DFT results

orthorhombic Ge2Mn4Nb7W (space group Pmm2) was studied in r2SCAN, where its volumetric mass density equals 9.00 g/cc, its energy above the convex hull of competing phases equals 57 meV/atom, its cohesive energy equals 5.45 eV per atom and its density of states at the Fermi energy equals 0.64 per eV per atom.

Within r²SCAN+U, orthorhombic CuFeNbO6 (space group Pmmm) is found to have a volumetric mass density of 4.26 g/cc, an energy above the convex hull of competing phases of 214 meV/atom and a density of states at the Fermi energy of 0.36 per eV per atom.

Within r²SCAN+rVV10, monoclinic MnP2SZr (space group P2_1/m) is found to have a volumetric mass density of 4.95 g/cc, an energy above the convex hull of competing phases of 82 meV/atom, a cohesive energy of 4.98 eV per atom and a density of states at the Fermi energy of 0.23 per eV per atom.

Within r2SCAN, monoclinic Mg3O5Zr (space group C2/m) (no spin) is found to have a volumetric mass density of 4.00 g/cc and a cohesive energy of 5.86 eV per atom.

monoclinic Bi3LaO6 (space group P2_1) was studied in r²SCAN+rVV10, where its volumetric mass density equals 8.63 g/cc, its energy above the convex hull of competing phases equals 55 meV/atom and its cohesive energy equals 4.82 eV per atom.

Within r2SCAN, hexagonal SV (space group P6_3/mmc) is found to have a volumetric mass density of 4.39 g/cc, an energy above the convex hull of competing phases of -103 meV/atom and a cohesive energy of 5.12 eV per atom. Experimentally, SV (P63/mmc) has a density of 4.89 g/cm³ (hexagonal, theoretical density).

Within r2SCAN, monoclinic La5Ni2 (space group C2/c) is found to have a volumetric mass density of 6.61 g/cc, an energy above the convex hull of competing phases of 2 meV/atom, a cohesive energy of 4.32 eV per atom and a density of states at the Fermi energy of 1.04 per eV per atom.

Within r²SCAN+rVV10, monoclinic As3Au5Ge2 (space group P2_1) is found to have a volumetric mass density of 10.94 g/cc, an energy above the convex hull of competing phases of 48 meV/atom, a cohesive energy of 3.66 eV per atom and a density of states at the Fermi energy of 0.11 per eV per atom.

Within r2SCAN, cubic Cr3Sb (space group Pm-3n) is found to have a volumetric mass density of 6.73 g/cc, an energy above the convex hull of competing phases of 225 meV/atom, a cohesive energy of 3.10 eV per atom and a density of states at the Fermi energy of 0.26 per eV per atom.

hexagonal GaTe (space group P63/mmc) was studied in r²SCAN+rVV10, where its volumetric mass density equals 5.38 g/cc and its cohesive energy equals 3.18 eV per atom. In the lab, GaTe (monoclinic, C2/m) shows a density of 5.44 g/cm³.

orthorhombic AlBeO6SiV (space group Pna2_1) was studied in r²SCAN+U, where its volumetric mass density equals 4.11 g/cc and its energy above the convex hull of competing phases equals 53 meV/atom.

tetragonal Ag3Sb3Sc2 (space group P4mm) was studied in r²SCAN+rVV10, where its volumetric mass density equals 7.28 g/cc, its energy above the convex hull of competing phases equals 70 meV/atom, its cohesive energy equals 3.79 eV per atom and its density of states at the Fermi energy equals 0.37 per eV per atom.

Within r²SCAN+rVV10, monoclinic GeSe6Y2Zr (space group C2/m) is found to have a volumetric mass density of 5.01 g/cc, an energy above the convex hull of competing phases of 74 meV/atom and a cohesive energy of 5.04 eV per atom.

orthorhombic BaGe3Zn (space group Pnma) was studied in r2SCAN, where its volumetric mass density equals 5.91 g/cc, its energy above the convex hull of competing phases equals 27 meV/atom, its cohesive energy equals 3.41 eV per atom and its density of states at the Fermi energy equals 0.17 per eV per atom.

orthorhombic LiNpO6Th (space group Pbcn) was studied in r2SCAN, where its volumetric mass density equals 8.13 g/cc, its energy above the convex hull of competing phases equals 148 meV/atom and its cohesive energy equals 6.21 eV per atom.

Within r²SCAN+U+rVV10, monoclinic F4Mo (space group P2_1/c) is found to have a volumetric mass density of 4.43 g/cc and an energy above the convex hull of competing phases of 48 meV/atom.

monoclinic Fe2O13Ta4 (space group C2/c) was studied in r2SCAN, where its volumetric mass density equals 7.41 g/cc and its cohesive energy equals 6.79 eV per atom.

tetragonal AsCrO3ScSr2 (space group P4/nmm) was studied in r2SCAN, where its volumetric mass density equals 4.92 g/cc, its energy above the convex hull of competing phases equals -6 meV/atom, its cohesive energy equals 5.40 eV per atom and its density of states at the Fermi energy equals 0.23 per eV per atom.

cubic AuCs3In6 (space group Pm-3m) was studied in r2SCAN, where its volumetric mass density equals 5.49 g/cc, its energy above the convex hull of competing phases equals 105 meV/atom, its cohesive energy equals 2.19 eV per atom and its density of states at the Fermi energy equals 0.27 per eV per atom.

Within r2SCAN, tetragonal Cr2Si2Th (space group I4/mmm) is found to have a volumetric mass density of 7.25 g/cc, an energy above the convex hull of competing phases of -167 meV/atom, a cohesive energy of 5.02 eV per atom and a density of states at the Fermi energy of 0.33 per eV per atom. When Cr2Si2Th (I4/mmm) is measured, the density is 7.53 g/cm³ (Cr2Si2Th type, X-ray density, X-ray diffraction).

orthorhombic BiO5RhZn2 (space group Cmcm) was studied in r²SCAN+rVV10, where its volumetric mass density equals 8.63 g/cc, its energy above the convex hull of competing phases equals 101 meV/atom and its cohesive energy equals 4.17 eV per atom.

cubic SiSn (space group F-43m) (no spin) was studied in r²SCAN+rVV10, where its volumetric mass density equals 4.52 g/cc and its cohesive energy equals 4.00 eV per atom.

Within r²SCAN+rVV10, Er2TiS5 (space group P21/m) is found to have a volumetric mass density of 5.37 g/cc and an energy above the convex hull of competing phases of 100 meV/atom.

Within r²SCAN+U+rVV10, hexagonal FeInO3 is found to have a volumetric mass density of 6.19 g/cc and an energy above the convex hull of competing phases of 14 meV/atom.

Within r2SCAN, AlOsO4 (space group Cmmm) is found to have a volumetric mass density of 7.88 g/cc, an energy above the convex hull of competing phases of 30 meV/atom, a cohesive energy of 5.83 eV per atom and a density of states at the Fermi energy of 0.08 per eV per atom.

Within r2SCAN, tetragonal F3NY2 (space group P4_2/mcm) is found to have a volumetric mass density of 4.92 g/cc, an energy above the convex hull of competing phases of 72 meV/atom and a cohesive energy of 6.18 eV per atom.

Within r2SCAN, triclinic BaCaO5Pd2 (space group P-1) is found to have a volumetric mass density of 5.91 g/cc, an energy above the convex hull of competing phases of 113 meV/atom and a cohesive energy of 4.64 eV per atom.

orthorhombic CoInSn2 (space group Cmcm) (no spin) was studied in r2SCAN, where its volumetric mass density equals 8.06 g/cc, its cohesive energy equals 3.37 eV per atom and its density of states at the Fermi energy equals 0.467 per eV per atom.

trigonal B18K5RbSi6 (space group P-3m1) was studied in r2SCAN, where its volumetric mass density equals 2.73 g/cc, its energy above the convex hull of competing phases equals 30 meV/atom and its cohesive energy equals 4.90 eV per atom.

Within r²SCAN+rVV10, YRhGaSb3 (space group P4mm) is found to have a volumetric mass density of 7.30 g/cc, an energy above the convex hull of competing phases of 120 meV/atom, a cohesive energy of 4.25 eV per atom and a density of states at the Fermi energy of 0.36 per eV per atom.

monoclinic AsLa4O2 (space group C2/m) was studied in r²SCAN+rVV10, where its volumetric mass density equals 6.14 g/cc, its energy above the convex hull of competing phases equals 56 meV/atom, its cohesive energy equals 5.93 eV per atom and its density of states at the Fermi energy equals 0.36 per eV per atom.

Mg2Ti(CN2)N2 (space group P63/mmc) was studied in r²SCAN+rVV10, where its volumetric mass density equals 3.44 g/cc, its energy above the convex hull of competing phases equals 34 meV/atom and its cohesive energy equals 5.61 eV per atom.